PBEsol on r2SCAN+rVV10 geometries gives a (110) superlattice of perovskite BaTiO3 and BaZrO3 (3 and 1 cation planes in turn, stress-free, space group Pmm2, pseudocubic axes a ≤ b) (remark: this method missed its lab check) an optical permittivity along a of 5.87, an optical permittivity along b of 5.87 and an optical permittivity along c of 5.24.
LDA on r2SCAN+rVV10 geometries predicts that (0001)-oriented wurtzite Al0.86B0.14N between short-circuited vanadium-terminated VN(111) electrodes (8 cation planes thick, ordered alloy with zigzag chains of the rarer cation, rock-salt VN strained to fit the film, single domain) (remark: the same calculation in r2SCAN+rVV10 missed its lab check; an interface reacted; sensitive to spin; includes any change in the interface's bonding) has a change in the electron barrier on polarization switching (pointing away from the electrode minus toward it) of -0.18 eV.
rev-vdW-DF2 predicts that Si2H6 adsorbed on Si-terminated CoSi2(111) precovered with 1.3 iPr-amd per nm² (1.49 nm² cell, iPr-amd: N,N'-diisopropylacetamidinate) (remark: this method missed its lab check on clean surfaces; the clean surface's cell may differ in width) has a change in adsorption energy from the clean surface (positive if weaker) of 0.02 eV.
rev-vdW-DF2//r2SCAN+rVV10 predicts that the reaction O(surface) + 2 HBr(g) → 2 Br(surface) + H2O(g) on rearranged, initially bare m-ZrO2(001) slab with O replaced at an areal density of 0.9 nm⁻² by 2 Br per O (1.07 nm² cell) (remark: not checked against measurements) has a mean reaction energy (from zero up to this coverage) of -2.75 eV.
r²SCAN gives PdSi [Pnma, No. 62] (MnP-type structure, axes b < a < c, in shear on (001) along [010], other stresses relaxed) a distance between the Pd-Pd neighbours that the load stretches most (at 0% shear strain) of 2.911 Å, a distance between the Pd-Pd neighbours that the load stretches most (at 1.4% shear strain) of 2.926 Å, a distance between the Pd-Pd neighbours that the load stretches most (at 3.5% shear strain) of 2.951 Å, a distance between the Pd-Pd neighbours that the load stretches most (at 7% shear strain) of 3.005 Å and a distance between the Pd-Pd neighbours that the load stretches most (at 10.5% shear strain) of 3.109 Å.
rev-vdW-DF2 predicts that Al(Me-amd)Cl2 on the Al-terminated Ni2Al3(10-11) slab (Me-amd: N,N'-dimethylacetamidinate) has a shortest bond from adsorbate Al to surface Al of 2.53 Å, a shortest bond from adsorbate N to surface Al of 2.01 Å, a shortest bond from adsorbate C to surface Al of 2.10 Å, a shortest bond from adsorbate Cl to surface Al of 2.38 Å, a Al-N bond length within the adsorbate of 2.00 Å and a longest C-N bond length within the adsorbate of 1.52 Å.
r2SCAN+rVV10 predicts that an antipolar Pbca HfO2 (010) slab in vacuum (6 cation layers) (indexed on a 10.0 × 5.2 × 5.0 Å cell, at +1.5% biaxial strain, bare) (remark: not checked against measurements; it may have no barrier to the lower form; only metastable) has a surface stress along the cell's 5.12 Å edge (positive if tensile) of -5.13 N/m, a surface stress perpendicular to the cell's 5.12 Å edge (positive if tensile) of -3.51 N/m and a magnitude of the shear surface stress along the cell's 5.12 Å edge of 1.45 N/m.
HSE06 gives N(O)-N(O) in Si2N2O [Cmc2_1, No. 36] (charge +1, spin 1/2, about Cs symmetry, nucleus: Si with 4 N at 1.69 to 1.84 Å, 1.84 Å from the atom with the most spin, mean of 2 alike) a net spin on the atom (in its Voronoi cell) of 0.005 electrons, a net s spin on the atom (in its PAW sphere) of -0.002 electrons, a net p spin on the atom (in its PAW sphere) of -0.004 electrons and a net d spin on the atom (in its PAW sphere) of 0.004 electrons.
r²SCAN predicts that the C-N pair (interstitial C and interstitial N) in Co [Fm-3m] (108-site supercell, 2.65 Å apart, sharing 2 host neighbours, C beside 6 Co, N beside 6 Co) (remark: not checked against measurements; r2SCAN overstates cobalt's moment) has a binding energy (positive if they attract) of 0.044 eV.
PBEsol on r2SCAN geometries predicts that solute Rh atoms in MoP [P-6m2, No. 187] (rich limits set by the pure elements or spontaneous vacancies, ignoring other compounds) (remark: the same calculation in r2SCAN missed its lab check; this route is in doubt) has an equilibrium activation energy of diffusion by P vacancies, from its most stable site (Mo-rich) of 4.23 eV and an equilibrium activation energy of diffusion by P vacancies, from its most stable site (P-rich) of 8.80 eV.
HSE06 + transition-state theory with a kT/h prefactor predicts that a Ga dangling bond backed by two As atoms and one O atom near the Al2O3 interface with the cation-terminated (001) face of In0.5Ga0.5As (0.5 Å into the In0.5Ga0.5As from interface 2, the lower cation-terminated (001) face of In0.5Ga0.5As against Al2O3, total charge 0, reaction: among the atoms of Ga-H + H′2, a step that breaks In-H and H-H and forms Ga-H, In-O and H-H) (remark: one path at one site in one model; a more direct path may be much lower; the reactants have a lower arrangement; not checked against measurements) has a log10 of the zero-point-corrected forward rate per second (at 125 °C) of 9.8 and a log10 of the zero-point-corrected forward rate per second (at 400 °C) of 11.3.
HSE06 gives Au(Si)-In(Si) in diamond cubic Si [Fd-3m, No. 227] (charge -1, spin 1/2, about Cs symmetry, nucleus: Si with 4 Si at 2.36 Å, 3.82 Å from the atom with the most spin, mean of 2 alike) a net spin on the atom (in its Voronoi cell) of 0.030 electrons, a net s spin on the atom (in its PAW sphere) of 0.003 electrons, a net p spin on the atom (in its PAW sphere) of 0.011 electrons and a net d spin on the atom (in its PAW sphere) of 0.001 electrons.
LAK on r2SCAN geometries predicts that a Ga atom (bonded to 5 O at 1.87 to 2.20 Å) in amorphous oxide of In and Ga in the atomic ratio 1:5 (defect-free, quenched sample 8) (remark: such values missed their lab check; a learned potential made the glass) has a quadrupole coupling C_Q of ⁷¹Ga of -13.9 MHz.
HSE06 predicts that Si(La)-Zr(La) in A-La2O3 (charge +1, spin 1/2, about Cs symmetry, nucleus: Si with 4 O at 1.64 to 1.70 Å, 1 Zr at 3.09 Å and 2 La at 3.23 Å, part of the defect, 3.09 Å from the atom with the most spin) (remark: this charge is never the stable one; the isotropic part lacks core polarization) has a principal ²⁹Si hyperfine value (smallest in size) of -38.6 MHz, a principal ²⁹Si hyperfine value (middle in size) of -39.2 MHz and a principal ²⁹Si hyperfine value (largest in size) of -40.2 MHz.
LC-ωPBE-D3(BJ)/SMD//B3LYP-D4 gives H2O2/HCl-mediated oxidation of the Si-Si bond of SiH(OSiH3)(SiH3)-SiH3 (cluster model for native silicon oxide) in water (3 further explicit waters, etchant at 1 mol/L, its parts already together, one-step oxidation) (remark: this method missed its lab check) a Gibbs energy barrier at 25 °C (largest rise from the reactants or any minimum reached first) of 129.1 kJ/mol and a log10 of the Eyring rate per bond in s⁻¹ (25 °C, 1 mol/L of preassociated etchant) of -9.8.
r²SCAN predicts that an O atom (bonded to 1 In, 1 Ga and 1 Zn; 2.82 Å from the defect) at interstitial H (charge -1; as H on metal; nearest metals Zn at 1.7 Å, In at 1.8 Å, Ga at 2.8 Å, Ga at 2.9 Å and Ga at 3.4 Å) in amorphous In-Ga-Zn oxide (In:Ga:Zn = 1:4:1) (remark: not checked against measurements; a learned potential made the glass; usually not the lowest form at this charge; without the cell's charged background, about 0.2 eV higher per unit of positive charge; with the core hole its sign may differ) has an initial-state O 1s binding-energy shift (relative to its element's mean in the defect-free film) of -0.45 eV and an initial-state O 1s binding-energy shift (relative to the same atom without the defect) of -0.15 eV.
binary-encounter-Bethe (BEB) theory on G0W0 levels//ωB97X-D3(BJ) gives gaseous Mo(acac) (name: (acetylacetonato)molybdenum) (remark: not checked against measurements; a ground state's spin is unsure) an electron-impact ionization rate coefficient (Maxwellian electrons, kT = 2 eV) of 2.2e-15 m³/s, an electron-impact ionization rate coefficient (Maxwellian electrons, kT = 3 eV) of 1e-14 m³/s, an electron-impact ionization rate coefficient (Maxwellian electrons, kT = 5 eV) of 4.5e-14 m³/s and an electron-impact ionization rate coefficient (Maxwellian electrons, kT = 10 eV) of 1.8e-13 m³/s.
binary-encounter-Bethe (BEB) theory on G0W0 levels//ωB97X-D3(BJ) predicts that gaseous RhMe(CO)2 (name: dicarbonyl(methyl)rhodium) (remark: not checked against measurements) has a total electron-impact ionization cross section at 70 eV of 16.0 Å², a total electron-impact ionization cross section at 100 eV of 15.9 Å², a total electron-impact ionization cross section at 200 eV of 13.1 Å², a total electron-impact ionization cross section at 500 eV of 7.99 Å² and a total electron-impact ionization cross section at 1000 eV of 4.91 Å².
HSE06 gives the point defect Ru(Si) in zircon-type ZrSiO4 an emission width at 300 K (hole capture at charge -1) of 0.69 eV.
harmonic transition-state theory on r2SCAN+rVV10//rev-vdW-DF2 gives *CH3CH2I → *CH2CH2I + *H on Mo(110) predosed with oxygen to 10.7 atoms nm⁻² (1.12 nm² cell) (remark: the same calculation in rev-vdW-DF2 missed its lab check on clean surfaces' barriers; the layer has a lower arrangement that the search missed; the barrier may be too high, as the path starts above the reactants' lowest state; the layer rearranges into a higher form than its reference, and a lower one may exist; any barrier to entering the layer is left out; further bonds break past the saddle) a log10 of the reaction probability per collision from the gas (300 °C, if the layer doesn't block it) of -2.8.
r2SCAN+rVV10 predicts that the reaction Sc(OCH3)* + 2 F* → Sc vacancy + ScF2(OCH3)(g) at a top Sc atom (originally bonded to 6 F) on six-coordinated surface site of ScF3(100) (1.62 nm² cell) (remark: not checked against measurements; includes a rearrangement of the surface; the vacancy's form may be peculiar to r2SCAN+rVV10) has a desorption energy of the etch product of 4.75 eV.
DLPNO-CCSD(T)/CBS//B3LYP-D4 plus ωB97M-V/SMD solvation predicts that the rupture of the Si–N linkage of the SiF2-NH moiety in a ring-shaped silicon nitride model cluster, SiF2NH(SiH2NH), by HF in water (3 further explicit waters, etchant at 1 mol/L, a second alternative to the lowest path found, associative path) (remark: this method missed its lab check; ωB97M-V's Si-N barriers are far below those from measured etch rates) has a Gibbs energy barrier at 25 °C (largest rise from the reactants or any minimum reached first) of 77.1 kJ/mol.
rev-vdW-DF2 gives Ni(111) with adsorbed CH2CNHCH (remark: this method missed its lab check) a formation energy (against CH4(g), NH3(g) and H2(g)) of 3.63 eV.
rev-vdW-DF2 gives the band of the O-H stretch of weakly hydrogen-bonded OH bonded to Si (the lower in wavenumber of 2 such; one mode per cell) at the reacting site before the step O-H* + Ir(MeCp)(chd) → O-Ir(chd)* + MeCpH (chd = 1,3-cyclohexadiene) on hydroxylated α-cristobalite SiO2(101) (single silanols, 4.9 OH/nm²) (1.6 nm² cell) a mean length of the stretching bonds of 0.981 Å.
HSE06 on r2SCAN geometries gives a Zn atom (bonded to 5 O; 2.44 Å from the defect) at interstitial H (charge -1; as a hydroxyl; nearest metals Ga at 2.4 Å, Zn at 2.4 Å, In at 2.5 Å, In at 2.8 Å and Ga at 3.3 Å) in melt-quenched amorphous InGaZnO4 (quench rate 3 K/ps) (remark: such values missed their lab check; a learned potential made the glass; it may ionize in a larger cell; metals trap two of the electrons, and in HSE06 such forms are almost never as stable as charge +1; includes a lasting rearrangement of the glass) a quadrupole coupling C_Q of ⁶⁷Zn of -18.9 MHz.
RPBE gives O-vacancy defect near the interface of an amorphous HfO2 film on amorphous SiO2 (model #2) (0.6 Å into the amorphous SiO2 from interface 1, total charge 0, reaction: the O vacancy + H2 → 2 H on its cations) (remark: one path at one site in one model; the bonds that change differ from those named; not checked against measurements) a forward barrier of 2.06 eV, a reverse barrier of 2.30 eV and a reaction energy (final less initial state) of -0.24 eV.
PBEsol ΔSCF on r2SCAN+rVV10 geometries gives a C atom (in C12H33N4Zr; bonded to 3 H and C; C-C 1.52 Å; one of 3 alike) of reacted Zr(NEtMe)4 (turned into C12H33N4Zr (with H from the slab, on O)) on amorphous Al2O3 with 7.2 OH per nm² (coverage 0.45 per nm²) (remark: not checked against measurements; one small patch, and a learned potential made the glass; the surface is metastable, as it has a lower form; other products may be lower) a core-level C 1s binding-energy shift (relative to C bonded to 3 H and C in gaseous Zr(NEtMe)4) of 0.13 eV.
r2SCAN ΔSCF on HSE06 geometries predicts that an N atom (bonded to 4 Ga at 1.94 to 1.96 Å; 3.2 Å from the defect's centre; 6.1 Å into the GaN from the interface at the N face (000-1) of GaN) at an N vacancy (charge 0; spin moment 1 μB; 6.2 Å into the GaN from the interface at the N face (000-1) of GaN) in a stack of coherent epitaxial film of Al0.25Ga0.75N on the (0001) surface of GaN (remark: atoms' shifts narrowly missed their lab check; one small model of the interface; the alloy is an ordered stand-in; the mean of any spin-split line) has a core-level N 1s binding-energy shift (relative to the mean line inside the GaN without the defect) of -0.14 eV.
r2SCAN+rVV10 gives the reaction Al-O + H2 → Al-H + H-O of one molecule with one Al-O bond in vitreous LaAlO3 (at one 1.81 Å bond picked as typical, with the attacked Al bonded to 5 O, and the leaving O to 2 Al and 1 La at angles of 114° and 125° to the bond, before the molecule comes) (remark: a learned potential made the glass) a Bader charge of the attacked Al of 2.50 e and a Bader charge of the leaving O of -1.62 e.
ωB97X-D3(BJ) predicts that the metathesis reaction Co(CH2CHCH2)(CO)3 + TiCl4 → CoCl(CO)3 + Ti(CH2CHCH2)Cl3 in the gas phase has a transition-state entropy at 298 K and 1 bar (relative to the separated reactants, singlet path, step 2 of 2) of -173.2 J/(mol K) and a zero-point contribution to the transition-state enthalpy (relative to the separated reactants, singlet path, step 2 of 2) of -1.3 kJ/mol.
B3LYP-D4/C-PCM gives the first intermediate in the aqueous cleavage of the Si-N bond of SiF2-NH in the ring SiF2NH(SiH2NH)2 (a cluster model of silicon nitride) by water (helped by H3PO4) (3 further explicit waters, etchant at 1 mol/L, associative path; at this point: adduct) a Si-N distance (bond to the leaving group) of 1.738 Å, a Si-O distance (new bond) of 1.929 Å and an angle between the new bond and the bond to the leaving group of 85 degrees.
optB88-vdW//rev-vdW-DF2 predicts that H2(ads) on (Al,Ni)-terminated NiAl(110) with I preadsorbed at 7.5 nm⁻² (0.94 nm² cell) (remark: a rough estimate, and no saddle) has an energy to press the molecule through the layer, relative to the gas of 0.77 eV.